At the LDA level, Rb2ScInI2Br4 in P-1, No. 2 (remark: doubtful: it includes the strain energy of another functional's geometry) shows a mixing energy relative to Rb2ScInI6 and Rb2ScInBr6 in the R-3 structure of -7.240 meV per atom.